Calculated properties

Within r²SCAN, the (10-12) surface of Co3Ru [P-6m2] is found to have a surface energy of 2.4 J/m2.